Calculated properties

We ran DFT (PBEsol) on Cd substituting for Al in AlN (space group F-43m) (1 in 27) and found that its ΔE_sub is 5.8 eV.

When As substituting for Te (site 1 of 4) in Sb4SeSTe4 (space group P1) (1 in 12) is calculated with MACE-MPA-0 (machine-learned potential), the ΔE_sub is 0.5 eV.

When Ga substituting for Ge in WGeSi (space group I4mm) (1 in 9) is calculated with DFT (PBE) (remark: doubtful: it includes the strain energy of another functional's geometry), the ΔE_sub is -0.2 eV.

We ran PET-OMat-S (machine-learned potential) on a substitutional Hg impurity at the Al site in tetragonal InGaAl₂N₄ (space group P-42m) (site fraction 1/8) and found that its ΔE_sub is 5.8 eV.

We ran DFT (PBEsol) on Si substituting for Sc (next to 1 Sb, 1 Sc and 7 Te) in Sc2Sb2SeTe5 (space group Cm) (1 in 6) and found that its ΔE_sub is 3.3 eV.

We ran PET-OMAD-S+D3(BJ) (machine-learned potential) on a substitutional Br impurity at the I site (site 1 of 2) in beta-bismuth monoiodide (space group C2/m) (site fraction 1/12) and found that its ΔE_sub is -0.1 eV.

When a substitutional C impurity at the N site (site 1 of 3) in monoclinic Hf₃Ti₂N₅ (space group C2/m) (site fraction 1/15) is calculated with SevenNet-0 (machine-learned potential), the ΔE_sub is 1.4 eV.

We ran DFT-LDA on Si substituting for Sb in paraelectric SbSI (space group Pnma) (1 in 8) (remark: doubtful: it includes the strain energy of another functional's geometry) and found that its ΔE_sub is 0.8 eV.

When Zr substituting for Bi in SnBiSbTe4 (space group R3m) (1 in 4) is calculated with SevenNet-0 (machine-learned potential) (remark: doubtful: it includes the strain energy of another functional's geometry), the ΔE_sub is -1.2 eV.

We ran rSCAN on a substitutional Co impurity at the Ni site in trigonal NiTeSe (space group P3m1) (site fraction 1/9) (remark: doubtful: it includes the strain energy of another functional's geometry) and found that its ΔE_sub is 0.0 eV.

When a substitutional Pd impurity at the Pt site in orthorhombic platinum silicide (space group Pnma) (site fraction 1/16) is calculated with r2SCAN meta-GGA, the ΔE_sub is 0.3 eV.

When a substitutional Bi impurity at the Ge site in orthorhombic GeSiO₄ (space group Cmmm) (site fraction 1/4) is calculated with r2SCAN meta-GGA, the ΔE_sub is 5.8 eV.

We ran PET-OMat-S+D3(BJ) (machine-learned potential) on I substituting for Se in WMoS3Se (space group P3m1) (1 in 4) and found that its ΔE_sub is 1.0 eV.

When a substitutional Zn impurity at the Al site (site 2 of 4) in triclinic GaAl₂P₃ (space group P1) (site fraction 1/8) is calculated with DFT (PBE), the ΔE_sub is 1.5 eV.

When a substitutional Al impurity at the Si site (next to 2 C) in orthorhombic Si₄C₃Ge (space group Pmm2) (site fraction 1/16) is calculated with DFT-LDA (remark: doubtful: it includes the strain energy of another functional's geometry), the ΔE_sub is -1.2 eV.

When Si substituting for As in SrAuAs (space group Cmcm) (under +3% of biaxial strain in the (10-10) plane (on the ordered crystal's own axes), 1 in 8) is calculated with PBE+D3(BJ)-ATM (remark: doubtful: it includes the strain energy of another functional's geometry), the ΔE_sub is 0.6 eV.